We ran LDA on the (11-20) surface of In3P2As (space group P3m1) (6.2 Å film) and found that its E_surf is 0.77 J m-2.
We ran r2SCAN on the (001) NiAsSe surface (space group P2₁3) (5.9 Å thick film) (remark: doubtful: it includes the strain energy of another functional's geometry) and found that its E_surf is 0.59 J m-2.
When ZrHf₅N₆ (space group C2/m) is calculated with PBE, the V/N is 11.7 Å³/atom.
When MgCdS2 (space group P4/mmm) is calculated with HSE06@PBE, the theoretical direct gap E_g,dir is 2.482 eV.
We ran HSE06 on the (11-20) surface of GaAl4P5 (space group R3m) (3.9 Å film) and found that its theoretical direct gap E_g,dir is 3.058 eV.
We ran PBE on the (100) RhIr₃ surface (space group I4/mmm) (5.7 Å thick film) and found that its average DOS within approximately ±0.2 eV of the Fermi level is 1.298 states/eV per atom.
We ran PBE on Al₆NbTa (space group C2/m) and found that its average DOS within approximately ±0.4 eV of the Fermi level is 0.164 states/eV per atom.
We ran PBEsol on HfTi4N5 (space group Immm) and found that its average DOS within approximately ±0.2 eV of the Fermi level is 0.393 states/eV per atom.
When the (110) Rb₃Cs surface (space group Fm-3m) (4.0 Å thick film) is calculated with revPBE (remark: doubtful: the k-mesh, or the interpolation on it, may be too coarse), the average DOS within approximately ±0.2 eV of the Fermi level is 0.875 states/eV per atom.
When the (100) NbVO₄ surface (space group Imm2) (3.9 Å thick film) is calculated with PBEsol, the E_surf is 0.46 J m-2.
When a neutral Ge-on-Si antisite (next to 3 Ge, 6 Si and 5 Ti) in Ti2GeSi3 (space group C222) (24-atom cell, from the pure elements) is calculated with r2SCAN (remark: doubtful: it includes the strain energy of another functional's geometry), the energy of formation is 0.27 eV.
We ran rev-vdW-DF2 on neutral v_Ti in MoTiS₂Te₂ (space group P3m1) (periodic cell with 24 atoms) and found that its avg. 1NN radial relaxation around the defect (+ outward, − inward) is 0.005 Å and its maximum displacement of a host atom from its unrelaxed position is 0.146 Å.
When the (001) surface of Hf2TiN3 (space group Immm) (4.7 Å film) is calculated with PBEsol, the nearest-neighbor distance averaged over all atoms is 2.143 Å, the distance between the top and bottom atomic planes of the slab is 2.955 Å and the min. internuclear distance is 2.134 Å.
When the (100) Cd₃SSeTe surface (space group Imm2) (4.4 Å thick film) is calculated with PBE, the E_surf is 0.20 J m-2.
When Mg substituting for Al in zinc-blende AlAs (space group F-43m) (1 in 16) is calculated with PBE (remark: doubtful), the substitution energy is 0.79 eV.
We ran PBEsol on NbTaK₃SbO₉ (space group Amm2) and found that its E_form is -2.33 eV atom⁻¹.
When the (0001) Mo₃NaSe₃ surface (space group P6₃/m) (11.2 Å thick film) is calculated with PW91, the WF is 4.32 eV.
We ran PBE on the (10-10) NiCo₂Si₆ surface (space group P-3m1) (13.1 Å thick film) and found that its WF is 4.72 eV.
We ran LDA on a sheet of InPN2 (space group P3m1) (1 layer) and found that its theoretical bandgap is 0.00 eV.
When the (010) Ga₃P₂Sb surface (space group Imm2) (18.2 Å thick film) is calculated with r2SCAN+rVV10, the electron affinity (EA) is 4.08 eV.
When GaIn₂AlAsP₃ (space group Cm) is calculated with PET-OMat-S+D3(BJ) (machine-learned potential), the E_form is -0.30 eV atom⁻¹.
When AlGaRu₂ (space group P4/mmm) is calculated with PBE, the average DOS within approximately ±0.2 eV of the Fermi level is 0.850 states/eV per atom and the mean carrier speed at the Fermi energy is 4.502 10⁵ m/s.
When a 2D sheet of SnNbS₂Se₂ (space group Cm) (2 layers thick) is calculated with r2SCAN+rVV10, the average DOS within approximately ±0.2 eV of the Fermi level is 0.409 states/eV per atom.
We ran PBE on NiPtSiGe (space group P4mm) (remark: doubtful: it includes the strain energy of another functional's geometry) and found that its energy relative to the composition-weighted average of PtNiSi₂ and PtNiGe₂ in their P4mm forms is 15.03 meV per atom.
When the (001) Nb₂CrCN₂ surface (space group Immm) (9.2 Å thick film) is calculated with PBEsol, the nearest-neighbor distance averaged over all atoms is 2.067 Å, the distance between the top and bottom atomic planes of the slab is 7.580 Å and the min. internuclear distance is 2.015 Å.
We ran PBEsol on a neutral O vacancy (site 3 of 3) in HfTi3O8 (space group Cmmm) (24-atom cell, from the pure elements) and found that its energy of formation is 4.81 eV.
When the (11-20) hexagonal molybdenum phosphide surface (9.7 Å thick film) is calculated with optB86b-vdW (remark: doubtful: it includes the strain energy of another functional's geometry), the E_surf is 2.77 J m-2.
When the (110) surface of InP (F-43m) is measured, the ionisation energy is 5.68 eV (single crystal, (110) face, photoelectric threshold). When the (110) surface of zinc-blende InP (space group F-43m) (4.2 Å film) is calculated with PBEsol+D3(BJ), the IP is 5.43 eV.
We ran PBEsol on the (11-20) AlRhCo surface (space group P3m1) (5.4 Å thick film) and found that its E_surf is 2.20 J m-2.
We ran PBE on Al₄As₃Sb (space group Amm2) (remark: doubtful) and found that its average electronic part of the relative permittivity is 10.53.
When neutral Br_Cl in Sr₂H₂ClBr (space group P4mm) (pure-element reservoirs, 24-atom supercell) is calculated with PBEsol, the energy of formation is 0.38 eV.
When the (0001) alpha-quartz germanium dioxide surface (space group P3₁21) (9.6 Å thick film) is calculated with r2SCAN, the electron affinity (EA) is 4.80 eV.